First-principles data

formula	symmetry	method	remark	energy of mixing from La2ScAlO6 and Bi2ScAlO6 in the I4/m structure [meV/atom]
LaBi3Sc2Al2O12	P-4, no. 81	PW91	doubtful: it includes the strain energy of another functional's geometry	-0.665